When In-doped Cu (0.185% In, grain size d = 57 nm, Σ5(310) GBs) is calculated with PBE activation and segregation energies in a Korhonen-type stress, solute and void model, the log10 lifetime (h) is 3.57.
We ran VASP (PBE) on Si in Ge(001) at +1.6% strain under Sb at Δμ = −0.05 eV and found that its surface energy (E_surf) is 0.263 J/m2, its critical Δμ for surface clearing is -0.641 eV, its average surface stress σ_s is 0.367 N/m and its chemical-potential margin to the nearest phase boundary is 0.59 eV.
When ZrCu4S4 [I-42m, no. 121] is calculated with r2SCAN+rVV10, the theoretical density is 4.83 g/cc, the energy relative to competing phases is 71 meV/atom and the cohesive energy per atom is 4.56 eV per atom.
When 4H-SiC:B ([B] = 10^19 cm⁻³, growth temperature 2000 °C, anion share 1) is calculated with our DFT code (r2SCAN), the log10 hole carrier concentration (cm-3) is 18.20, the base-10 logarithm of the compensating charge per cubic centimeter is 14.22, the common logarithm of the solubility per cubic centimeter is 19.67 and the supersaturation in energy terms is -0.491 eV.
We ran r2SCAN+rVV10 on BiCaO2Cl [P21/m, no. 11] and found that its volume per atom is 19.4 Å3/atom.
We ran HSE06+D3 on In(TeO3)Br [P21/c] and found that its theoretical band-gap energy is 4.26 eV.
We ran PET-MAD, on a structure that it relaxed and DFT didn't on GaRh2Te (001) [P4/nmm, no. 129] and found that its O adsorption energy from a machine-learned potential (structure relaxed with the same potential) is 2.33 eV, its OH adsorption energy from relaxation with a machine-learned potential is 1.37 eV and its ΔE_ads(O) − ΔE_ads(OH) (MLIP energies, MLIP-relaxed geometry) is 0.96 eV.
We ran r2SCAN on BeRh3Pa [Pm-3m, no. 221] and found that its magnetic moment per atom is 0.00 Bohr magnetons per atom.
When L10 MnNi [P4/mmm] is calculated with PBE, the magnetic moment per atom is 0.00 Bohr magnetons per atom.
We ran PBEsol barriers and modes in the five-frequency model on Tl in Cu at 800 °C and −0.5 GPa (remark: positive pressure is hydrostatic tension) and found that its log₁₀ D_solute (cm²/s) is -10.45.
When Rh6AgGe4 [P-6m2] is calculated with r2SCAN, the volume per atom is 15.0 Å3/atom.
When Ba2Si [Cmcm] is calculated with PBE, the theoretical band-gap energy is 0.00 eV.